Computed values

- tetragonal AgCuGa2Se4 (I-42m), constrained to the AgCuAl2Se4 lattice: HISS+SOC calculated energy band gap 1.26 eV
- rhombohedral YSbO3 (R3m), under 1.5 GPa: SG4 (remark: without LO-TO splitting) highest optical phonon frequency at Γ 672 cm-1
- rhombohedral Ga5AsSb4 (R3m): SG4 cell volume per atom 27.2 Å³ per atom
- orthorhombic YCo2GeAs (Fmm2): hybrid DFT (HSE06) calculated energy band gap 0.00 eV
- trigonal HfNi2As2 (P-3m1): PET-OMat-S (machine-learned potential) E_f -0.55 eV per atom
- triclinic trizinc divanadate (P-1), under 15 GPa: Hartree-Fock cell volume per atom 10.8 Å³ per atom
- ZnAlPSe (R3m): DFT-LDA me* 0.13 mₑ
- orthorhombic Ti3CoIr2Al6 (Cmmm): DFT (r2SCAN) average DOS within approximately ±0.4 eV of the Fermi level 0.610 states/eV per atom, highest Gamma-point phonon wavenumber of the calculated cell 382.6 cm-1, energy of mixing ΔE_mix (reference states: TiCoAl2 and TiIrAl2, both in space group P4/mmm) -0.658 meV/atom
- rhombohedral Pd3Se2 (R32), under 2.5 GPa: DFT (r2SCAN) lowest zone-centre optic mode frequency (negative when imaginary) 120.6 cm-1
- triclinic Bi2Te3S (P1): DFT (PBEsol) theoretical density 7.082 g/cm3, mean distance to the closest neighbouring atom 2.767 Å, mean nearest-neighbour distance of S 2.460 Å, mean nearest-neighbour distance of Te 2.797 Å
- cubic HfPd2In (Fm-3m): LAK average DOS within approximately ±0.2 eV of the Fermi level 0.557 states/eV per atom, average electron speed at the Fermi level 4.823 10⁵ m/s
- cubic Li6PO5I (F-43m): DSH calculated lowest direct bandgap 8.598 eV
- hexagonal Ag3In2Ge (P6/mmm): HISS cell volume per atom 22.3 Å³ per atom
- orthorhombic Rb2LiBi (Cmcm), -2% (001) biaxial strain: PET-OMat-S (machine-learned potential) strain energy per atom 2.303 meV/atom, average in-plane stress (tensile positive) -0.441 GPa
- MgZrPdAg (F-43m): DFT (r2SCAN) theoretical density 7.555 g/cm3, mean distance to the closest neighbouring atom 2.866 Å, unit cell dimension a 6.619 Å, average distance from the Pd site to its 8 nearest neighbors 2.866 Å
- trigonal Pd9In2Sn (P-3m1): HISS S-wave velocity of the polycrystalline material 2.090 km/s, elastic Debye temperature θD 278.5 K
- Hf3N4 (C2/m), -2.25% biaxial strain in the (001) plane, other dimensions held: HSE12s calculated lowest direct bandgap 1.832 eV; vs experiment: unstrained Hf3N4 (cubic Th3P4 type, I-43d): band gap = 1.8 eV (nearly direct; spectroscopy combined with theory, soft X-ray spectroscopy)
- NaCl-type chromium monocarbide, -1.6% (110) biaxial strain: DFT-LDA total magnetic moment per atom 0.00 μB/atom
- PbTi2SnO6 (Amm2): hybrid DFT (HSE06) calculated energy band gap 2.48 eV
- tetragonal SrNiSi (P4/nmm), +0.5% (001) biaxial strain: DFT (PBEsol) cell volume per atom 22.5 Å³ per atom
- trigonal Mg2SeS (P3m1), superlattice period 1 + 1: PET-OMAD-S (machine-learned potential) cell volume per atom 24.3 Å³ per atom
- trigonal LaY2LuO6 (P3m1): DFT (r2SCAN) unit cell dimension a 3.710 Å, unit-cell parameter c 11.78 Å, theoretical density 6.953 g/cm3, mean distance to the closest neighbouring atom 2.299 Å
- A15 Ti3Ir (Pm-3n), +3.6% biaxial strain in the (001) plane: DFT (PBEsol) (remark: without LO-TO splitting) highest optical phonon frequency at Γ 336 cm-1
- GeAsSe (Pnna): DFT (PBEsol) (remark: doubtful: it includes the strain energy of another functional's geometry) E_f -0.14 eV per atom
- cubic NbTa2Mo (Fm-3m): rev-vdW-DF2 cell volume per atom 17.2 Å³ per atom
- rhombohedral Ge4C (R3m), +3% (0001) biaxial strain, out-of-plane dimension fixed: PET-OMat-S (machine-learned potential) lowest zone-centre optic mode frequency (negative when imaginary) 50.43 cm-1
- SiCl4 (I-42m), on the lattice of SiBr4: HSE06+BSE binding energy E_bind of the lowest momentum-direct exciton 3.183 eV, lowest optically allowed excitonic transition energy 5.149 eV, n at 589 nm including e–h interaction 1.579
- orthorhombic PbSiO4 (C222_1): r²SCAN50+SOC calculated lowest direct bandgap 6.655 eV
- tetragonal K2MgSiS4 (I-42m): DFT (r2SCAN) static relative permittivity 7.1
- CdGa2SiO6 (P-3m1): rVV10 C44 21.67 GPa, νH 0.335
- tetragonal TiZrW2Si2 (I4mm): MACE-MPA-0 (machine-learned potential) (remark: without LO-TO splitting) highest optical phonon frequency at Γ 357 cm-1
- orthorhombic Ti2VSi3 (Amm2), under 8 GPa: PET-OMat-S (machine-learned potential) cell volume per atom 13.4 Å³ per atom